First-principles data

CaIn intermetallic (space group Pm-3m) was studied in LAK, where its mean density of states in a window of roughly ±0.2 eV centred on EF equals 0.430 states/eV per atom and its mean magnitude of the group velocity on the Fermi surface equals 9.782 10⁵ m/s.

Within r2SCAN meta-GGA, YSc2InAs4 (yttrium scandium indium arsenide) (space group I4/mmm) is found to have a mean density of states in a window of roughly ±0.2 eV centred on EF of 0.097 states/eV per atom, a Voigt–Reuss–Hill shear modulus of 47.63 GPa, an E_VRH of 120.0 GPa, a stiffness matrix element C11 of 172.9 GPa, a stiffness matrix element C12 of 38.37 GPa and a stiffness matrix element C13 of 43.05 GPa.

Within r2SCAN+rVV10, ZnFeSe2 (space group P-4m2) (remark: not the ground state) is found to have a mean density of states in a window of roughly ±0.2 eV centred on EF of 0.370 states/eV per atom, a mean magnitude of the group velocity on the Fermi surface of 2.349 10⁵ m/s, a spin polarization P close to the Fermi level of -99.92 % and a maximum local spin moment of 3.418 μ_B.

VCu2Ge (vanadium copper germanide) (space group P4/mmm) (on the lattice of VZn2Ge) was studied in r2SCAN meta-GGA, where its mean density of states in a window of roughly ±0.2 eV centred on EF equals 0.620 states/eV per atom and its mean magnitude of the group velocity on the Fermi surface equals 2.897 10⁵ m/s.

NiAs-type molybdenum mononitride (space group P63/mmc) was studied in WC, where its mean density of states in a window of roughly ±0.2 eV centred on EF equals 0.828 states/eV per atom and its mean magnitude of the group velocity on the Fermi surface equals 3.630 10⁵ m/s.

Within DFT (PBE), AuIn intermetallic (space group P4/mmm) is found to have a mean density of states in a window of roughly ±0.2 eV centred on EF of 0.417 states/eV per atom.

TiNiSi2 (titanium nickel silicide) (space group P4/mmm) (+3% biaxial strain in the (001) plane) was studied in DFT-LDA, where its mean density of states in a window of roughly ±0.2 eV centred on EF equals 0.460 states/eV per atom, its energy relative to the unstrained structure equals 18.67 meV atom⁻¹ and its average of the two in-plane principal stresses (tension taken as positive) equals 7.737 GPa.

YNi2B2C (space group I4/mmm) (+2% biaxial strain in the (001) plane) was studied in r2SCAN meta-GGA, where its mean density of states in a window of roughly ±0.2 eV centred on EF equals 0.419 states/eV per atom.

rock-salt zirconium mononitride was studied in revTPSS, where its mean density of states in a window of roughly ±0.2 eV centred on EF equals 0.329 states/eV per atom and its mean magnitude of the group velocity on the Fermi surface equals 10.30 10⁵ m/s.

Within PW91, gallium antimonide (space group I-4m2) is found to have a mean density of states in a window of roughly ±0.2 eV centred on EF of 0.389 states/eV per atom and a mean magnitude of the group velocity on the Fermi surface of 12.06 10⁵ m/s.

Sc2Ni2SnSe (space group R3m) was studied in DFT (PBEsol) (remark: doubtful), where its mean density of states in a window of roughly ±0.2 eV centred on EF equals 0.103 states/eV per atom.

TiSeTe (space group P63mc) (on the lattice of MoSeTe) was studied in PBE+D3(BJ), where its mean density of states in a window of roughly ±0.2 eV centred on EF equals 0.858 states/eV per atom.

Mn3Co2Ni intermetallic (space group P4/mmm) (-1.6% biaxial strain in the (001) plane) was studied in DFT (PBE), where its mean density of states in a window of roughly ±0.2 eV centred on EF equals 0.789 states/eV per atom, its spin polarization P close to the Fermi level equals 59.38 %, its maximum local spin moment equals 3.265 μ_B, its energy relative to the unstrained structure equals 5.419 meV atom⁻¹ and its average of the two in-plane principal stresses (tension taken as positive) equals -4.428 GPa.

hcp copper (+3% biaxial strain in the (11-20) plane) was studied in WC, where its mean density of states in a window of roughly ±0.2 eV centred on EF equals 0.324 states/eV per atom and its mean magnitude of the group velocity on the Fermi surface equals 9.743 10⁵ m/s.

NbSSe (space group R3m) was studied in DFT-LDA, where its mean density of states in a window of roughly ±0.2 eV centred on EF equals 0.890 states/eV per atom and its mean magnitude of the group velocity on the Fermi surface equals 2.319 10⁵ m/s.

Within DFT (PBE), CoAg intermetallic (space group P-6m2) (on the lattice of CoCu) is found to have a mean density of states in a window of roughly ±0.2 eV centred on EF of 1.056 states/eV per atom, a mean magnitude of the group velocity on the Fermi surface of 3.025 10⁵ m/s, a spin polarization P close to the Fermi level of -72.69 % and a maximum local spin moment of 1.542 μ_B.

NbMoSe2S2 (space group P3m1) was studied in rev-vdW-DF2, where its mean density of states in a window of roughly ±0.2 eV centred on EF equals 0.476 states/eV per atom.

PtPdTi2Ge4 (platinum palladium titanium germanide) (space group Pm) was studied in DFT (PBE), where its mean density of states in a window of roughly ±0.2 eV centred on EF equals 0.480 states/eV per atom.

ordered Sn0.5Ge0.25Si0.25 (space group R3m) (+1.2% uniaxial strain along [11-20]) was studied in DFT (PBE), where its mean density of states in a window of roughly ±0.2 eV centred on EF equals 0.191 states/eV per atom, its mean magnitude of the group velocity on the Fermi surface equals 4.920 10⁵ m/s, its energy relative to the unstrained structure equals 0.622 meV atom⁻¹ and its tension-positive uniaxial stress equals 0.637 GPa.

AgCuIn intermetallic (space group P3m1) was studied in DFT (PBE), where its mean density of states in a window of roughly ±0.2 eV centred on EF equals 0.315 states/eV per atom.

Within r2SCAN+rVV10, ordered Hf0.5Zr0.5N (space group P-6m2) is found to have a mean density of states in a window of roughly ±0.2 eV centred on EF of 0.254 states/eV per atom and a mean magnitude of the group velocity on the Fermi surface of 6.085 10⁵ m/s.

InAuAlAs3 (indium gold aluminum arsenide) (space group Cm) was studied in r2SCAN meta-GGA, where its mean density of states in a window of roughly ±0.2 eV centred on EF equals 0.443 states/eV per atom.

Within optB88-vdW, ZrPtNi2Si4 (zirconium platinum nickel silicide) (space group Pm) is found to have a mean density of states in a window of roughly ±0.2 eV centred on EF of 0.395 states/eV per atom.

Within r2SCAN meta-GGA, Ge3C (space group P63mc) is found to have a mean density of states in a window of roughly ±0.2 eV centred on EF of 0.133 states/eV per atom.